First-principles data

We ran B3PW91 on CsAg2TlCl4 (P2/m) and found that its calculated lowest direct bandgap is 3.570 eV.